DFT results

rev-vdW-DF2 run on α-Al₂O₃(0001) (hydroxylated, bridging OH: 15.3 nm⁻²), band of the Si-O stretch of O bonded to two Al and Si (one mode per cell) at the reacting site after the step O-H* + O-SiMe2(NMe2)* → (O)2SiMe2* + HNMe2 (earlier: SiMe2(NMe2)2 binds at O-H and loses NMe2 as HNMe2), 1.4 nm² surface cell (remark: such values missed their lab check in r2SCAN+rVV10; the product may have lower forms) finished: harmonic frequency = 953 cm-1
HSE06 run on AlN (aluminum nitride), vanadium replacing Al, charge +1, spin 1/2, about Cs symmetry, nucleus: V with 4 N at 1.87 to 1.91 Å, part of the defect and with the most spin (remark: sensitive to the k-mesh) finished: net unpaired spin inside the atomic Voronoi polyhedron = 0.968 electrons, s-orbital spin population in the atom's PAW sphere = 0.007 electrons, p-projected spin magnetization within the atom's PAW sphere = 0.003 electrons, d-orbital spin population in the atom's PAW sphere = 0.953 electrons